First-principles data

## Al3PAs2 (P3m1), -2% uniaxial strain along [11-20]
PBE results
a-axis length: 4.001 Å
cell length c: 19.67 Å
calculated density: 3.231 g/cm3
nearest-neighbor distance averaged over all atoms: 2.423 Å
d$_{min}$(Al–first shell): 2.388 Å
longest Al bond length in the first coordination shell: 2.479 Å

## Ta$_{5}$NbN$_{6}$ (Cm, No. 8)
r2SCAN results
a-axis length: 10.43 Å
cell length b: 5.823 Å
cell length c: 5.215 Å
calculated density: 13.10 g/cm3
nearest-neighbor distance averaged over all atoms: 2.083 Å
β (conventional cell): 120.0 °

## Cs2AuInCl6 (Pmn21), at 4 GPa
PBE results
a-axis length: 4.000 Å
cell length b: 8.973 Å
cell length c: 15.10 Å
calculated density: 4.844 g/cm3
nearest-neighbor distance averaged over all atoms: 2.636 Å

## NiSnSb (Pbca)
PBE results
a-axis length: 6.534 Å
cell length b: 6.663 Å
cell length c: 11.44 Å